First-principles data

Calculations on La migration by the interstitial mechanism in anatase TiO2 (I41/amd) (path: the lowest for long-range travel within one plane, charge +3) with r²SCAN (remark: a rival form or path lies close; it may have changed its form; not checked against measurements) yield a migration barrier at a hydrostatic volumetric strain of -1.5% of 1.263 eV, a migration barrier E$_{m}$ (ε$_{biaxial}$ = -2%, (001) plane) of 1.397 eV and a migration barrier E$_{m}$ (ε$_{biaxial}$ = +2%, (001) plane) of 1.380 eV.
With r²SCAN, we obtain for diffusion of indium-site beryllium via indium vacancies in zinc-blende indium(III) phosphide (path: the lowest for long-range travel, charge -4) (remark: the pair may not be bound; this method missed its lab check) a migration barrier at a hydrostatic volumetric strain of -1.5% of 2.134 eV, a migration barrier at a hydrostatic volumetric strain of +1.5% of 2.021 eV, a migration energy at -2% biaxial strain in the (001) plane for the most favorable orientation of 2.048 eV and a minimum hopping barrier among orientations at ε = -1% under uniaxial stress σ ∥ [110] of 2.049 eV.
Calculations on Be migration by the vacancy mechanism in MgO (Fm-3m) (path: the lowest for long-range travel, on Mg's site, paired with a vacancy of Mg, charge -2) with r²SCAN (remark: a rival form or path lies close; not checked against measurements) yield a migration barrier at a hydrostatic volumetric strain of -1.5% of 2.040 eV, a migration barrier at a hydrostatic volumetric strain of +1.5% of 1.901 eV, a migration energy at -2% biaxial strain in the (001) plane for the most favorable orientation of 2.038 eV, a migration energy at +2% biaxial strain in the (001) plane for the most favorable orientation of 1.800 eV, a minimum hopping barrier among orientations at ε = -1% under uniaxial stress σ ∥ [110] of 1.956 eV and a minimum hopping barrier among orientations at ε = +1% under uniaxial stress σ ∥ [110] of 1.856 eV.
With r²SCAN, we obtain for Ar migration by the interstitial mechanism in BN (F-43m) (path: the lowest for long-range travel, charge 0) (remark: a rival form or path lies close; not checked against measurements) a migration barrier at a hydrostatic volumetric strain of -1.5% of 1.162 eV, a migration barrier at a hydrostatic volumetric strain of +1.5% of 1.106 eV, a migration energy at -2% biaxial strain in the (001) plane for the most favorable orientation of 1.073 eV, a migration energy at +2% biaxial strain in the (001) plane for the most favorable orientation of 0.815 eV, a minimum hopping barrier among orientations at ε = -1% under uniaxial stress σ ∥ [110] of 1.186 eV and a minimum hopping barrier among orientations at ε = +1% under uniaxial stress σ ∥ [110] of 1.213 eV.
With r²SCAN, we obtain for interstitial beryllium diffusion in C-type yttria (path: the lowest for long-range travel, charge +2) (remark: a rival form or path lies close; not checked against measurements) a migration barrier at a hydrostatic volumetric strain of -1.5% of 1.933 eV, a migration barrier at a hydrostatic volumetric strain of +1.5% of 2.097 eV, a migration energy at -2% biaxial strain in the (001) plane for the most favorable orientation of 1.787 eV, a migration energy at +2% biaxial strain in the (001) plane for the most favorable orientation of 1.937 eV, a minimum hopping barrier among orientations at ε = -1% under uniaxial stress σ ∥ [110] of 1.941 eV and a minimum hopping barrier among orientations at ε = +1% under uniaxial stress σ ∥ [110] of 2.030 eV.
With r²SCAN, we obtain for interstitial gallium diffusion in alpha-beryllia (path: the lowest for long-range travel within one plane, charge +1) (remark: a rival form or path lies close; not checked against measurements) a migration barrier at a hydrostatic volumetric strain of -1.5% of 1.566 eV, a migration barrier at a hydrostatic volumetric strain of +1.5% of 1.447 eV, a migration barrier E$_{m}$ (ε$_{biaxial}$ = -2%, (001) plane) of 1.500 eV, a migration barrier E$_{m}$ (ε$_{biaxial}$ = +2%, (001) plane) of 1.607 eV, a minimum hopping barrier among orientations at ε = -1% under uniaxial stress σ ∥ [100] of 1.494 eV and a minimum hopping barrier among orientations at ε = +1% under uniaxial stress σ ∥ [100] of 1.569 eV.
Calculations on F migration by the vacancy mechanism in rock-salt ZrN (Fm-3m) (path: the lowest for long-range travel, on N's site, paired with a vacancy of N) with GGA-PBEsol (remark: a rival form or path lies close; not checked against measurements) yield a migration barrier at a hydrostatic volumetric strain of -1.5% of 2.746 eV, a migration barrier at a hydrostatic volumetric strain of +1.5% of 2.428 eV, a migration energy at -2% biaxial strain in the (001) plane for the most favorable orientation of 2.706 eV, a migration energy at +2% biaxial strain in the (001) plane for the most favorable orientation of 2.106 eV, a minimum hopping barrier among orientations at ε = -1% under uniaxial stress σ ∥ [100] of 2.606 eV and a minimum hopping barrier among orientations at ε = +1% under uniaxial stress σ ∥ [100] of 2.458 eV.
With r²SCAN, we obtain for diffusion of lanthanum-site scandium via lanthanum vacancies in A-type lanthana (path: the lowest for long-range travel within one plane, charge -3) (remark: a rival form or path lies close; not checked against measurements) a migration barrier at a hydrostatic volumetric strain of -1.5% of 1.822 eV, a migration barrier at a hydrostatic volumetric strain of +1.5% of 1.692 eV, a migration barrier E$_{m}$ (ε$_{biaxial}$ = -2%, (001) plane) of 1.945 eV, a migration barrier E$_{m}$ (ε$_{biaxial}$ = +2%, (001) plane) of 1.524 eV, a minimum hopping barrier among orientations at ε = -1% under uniaxial stress σ ∥ [100] of 1.590 eV and a minimum hopping barrier among orientations at ε = +1% under uniaxial stress σ ∥ [100] of 1.642 eV.
With r²SCAN, we obtain for Al migration by the vacancy mechanism in zinc-blende ZnS (F-43m) (path: the lowest for long-range travel, on Zn's site, paired with a vacancy of Zn, charge -1) (remark: not checked against measurements) a migration barrier at a hydrostatic volumetric strain of -1.5% of 1.473 eV, a migration barrier at a hydrostatic volumetric strain of +1.5% of 1.540 eV, a migration energy at -2% biaxial strain in the (001) plane for the most favorable orientation of 1.316 eV, a minimum hopping barrier among orientations at ε = -1% under uniaxial stress σ ∥ [110] of 1.442 eV and a minimum hopping barrier among orientations at ε = +1% under uniaxial stress σ ∥ [110] of 1.487 eV.
Calculations on diffusion of phosphorus-site sulfur via phosphorus vacancies in zinc-blende gallium(III) phosphide (path: the lowest for long-range travel, charge -2) with r²SCAN (remark: a rival form or path lies close; not checked against measurements) yield a migration barrier at a hydrostatic volumetric strain of -1.5% of 2.988 eV, a migration barrier at a hydrostatic volumetric strain of +1.5% of 3.057 eV, a migration energy at +2% biaxial strain in the (001) plane for the most favorable orientation of 3.069 eV, a minimum hopping barrier among orientations at ε = -1% under uniaxial stress σ ∥ [110] of 2.955 eV and a minimum hopping barrier among orientations at ε = +1% under uniaxial stress σ ∥ [110] of 2.958 eV.
With r²SCAN, we obtain for interstitial copper diffusion in zinc-blende gallium antimonide (F-43m) (path: the lowest for long-range travel, charge +1) (remark: a rival form or path lies close; not checked against measurements) a migration barrier at a hydrostatic volumetric strain of -1.5% of 0.204 eV, a migration barrier at a hydrostatic volumetric strain of +1.5% of 0.245 eV, a migration energy at -2% biaxial strain in the (001) plane for the most favorable orientation of 0.176 eV, a migration energy at +2% biaxial strain in the (001) plane for the most favorable orientation of 0.235 eV, a minimum hopping barrier among orientations at ε = -1% under uniaxial stress σ ∥ [110] of 0.219 eV and a minimum hopping barrier among orientations at ε = +1% under uniaxial stress σ ∥ [110] of 0.236 eV.